## TaCo₃Si₅ (Imm2, #44)
MACE-MPA-0 (machine-learned potential) results
ΔEf: -0.41 eV atom⁻¹

## Co₂N (P3̄1m, #162)
r2SCAN meta-GGA results
remark: doubtful
ΔEf: 0.16 eV atom⁻¹

## SiGe2C (P3m1)
mBEEF results
remark: doubtful: it includes the strain energy of another functional's geometry
ΔEf: 0.99 eV atom⁻¹

## C₁₀H₈Br₂Cl₂N₂Pt (P1̄, #2)
HSE06+D3(BJ) results
ΔEf: -0.12 eV atom⁻¹

## In₇GaSb₅As₃ (P3m1, #156)
GAM results
ΔEf: -0.05 eV atom⁻¹

## FeGa4 (P4/mmm)
MS1 results
remark: doubtful
ΔEf: -0.04 eV atom⁻¹

## SiSb₄Se₇ (P3̄m1, #164)
r2SCAN meta-GGA results
remark: doubtful: it includes the strain energy of another functional's geometry
ΔEf: -0.19 eV atom⁻¹

## Ag₄In₃Sn₂Sb (P3m1, #156)
r2SCAN meta-GGA results
ΔEf: 0.04 eV atom⁻¹

## GaAl₂C (P6₃/mmc, #194)
r2SCAN meta-GGA results
ΔEf: -0.09 eV atom⁻¹

## NbPt₂Al₅ (I4/mmm, #139)
DFT (PBEsol) results
ΔEf: -0.63 eV atom⁻¹

## Mg₈Ag₆AlGa (I4/mmm, #139)
r²SCAN+SOC results
remark: doubtful: it includes the strain energy of another functional's geometry
ΔEf: -0.16 eV atom⁻¹

## Mn2Ge (P63/mmc), spins ferromagnetic
BEEF-vdW results
ΔEf: -0.06 eV atom⁻¹

## WTeO6 (Cmmm)
DFT (PBEsol) results
ΔEf: -1.55 eV atom⁻¹

## CuInSeS (C2, #5), P1 ordering, 50% unlike pairs
mBEEF results
remark: doubtful: it includes the strain energy of another functional's geometry
ΔEf: -0.44 eV atom⁻¹

## Al₂BN₂P (P3m1, #156)
RPA@r²SCAN results
ΔEf: -0.81 eV atom⁻¹

## LiRhSi₂ (P4/nmm, #129)
DFT (PBEsol) results
ΔEf: -0.46 eV atom⁻¹

## ordered Ga₀.₅Al₀.₅Te (I4/mcm, #140)
LAK results
ΔEf: -0.30 eV atom⁻¹

## CdSnCu₂O₄ (Pmm2, #25)
MACE-MPA-0 (machine-learned potential) results
ΔEf: -0.83 eV atom⁻¹

## Na₃Li₃Zn₂NiO₆ (P31m, #157)
DFT (PBEsol) results
ΔEf: -1.44 eV atom⁻¹

## YAgAl (P6̄2m, #189)
DFT (PBEsol) results
ΔEf: -0.46 eV atom⁻¹

## Ag₂ZrWO₆ (R3, #146)
r²SCAN+rVV10 results
remark: doubtful: it includes the strain energy of another functional's geometry
ΔEf: -2.09 eV atom⁻¹

## Nb11Ta (Cmmm)
PET-OMat-S (machine-learned potential) results
ΔEf: 0.00 eV atom⁻¹

## Sc₃In₃TiSe₈ (R3̄m, #166)
BEEF-vdW results
ΔEf: -1.18 eV atom⁻¹

## Li2N2C2SO (Pm)
SevenNet-l3i5+D3(BJ) (machine-learned potential) results
ΔEf: -0.73 eV atom⁻¹